Rb$_2$Cu$_2$SSe (space group Amm2) | HISS+SOC | calculated smallest direct gap 3.052 eV
Sr$_2$BiSbO$_6$ (space group R-3) | DD-RSH-CAM | calculated smallest direct gap 4.952 eV
GaAl$_5$P$_5$As (space group Cm), under biaxial strain of +2% in the (001) plane | SCAN+rVV10 | calculated smallest direct gap 2.052 eV
chalcostibite CuSbS2 (space group Pnma), +1% uniaxial strain along [001] | GW (G0W0@r²SCAN) | calculated smallest direct gap 1.183 eV; vs expt.: unstrained CuSbS2 (Pnma): smallest direct gap = 1.6 eV (300 K, optical absorption)
HgHfBr$_6$ (space group R-3), using the HgHfCl$_6$ cell parameters | DFT-HSE06 | calculated smallest direct gap 2.693 eV
BaY2O4 (space group Cmcm) | HSEsol | calculated smallest direct gap 4.349 eV
Ca$_2$SnTe$_3$ (space group Immm), uniaxially strained by -2% along [010] | HISS+SOC | calculated smallest direct gap 1.575 eV
Ba$_4$SbCl$_5$ (space group Immm) | rMS-RPBEl | calculated smallest direct gap 1.768 eV
SnSi$_4$C$_5$ (space group I-4) | DFT-HSE06 | calculated smallest direct gap 2.996 eV
cubic perovskite RbMgCl$_3$, under biaxial strain of -0.5% in the (110) plane | DD-r²SCANH | calculated smallest direct gap 8.307 eV
Mg$_5$HgSe$_4$Te$_2$ (space group P3m1) | TASK | calculated smallest direct gap 1.420 eV
ZnReO$_3$ (space group R-3), using the ZnMnO$_3$ cell parameters | DFT-PBEsol (remark: doubtful: the gap is so narrow that the bands may be crossed or inverted) | calculated smallest direct gap 0.153 eV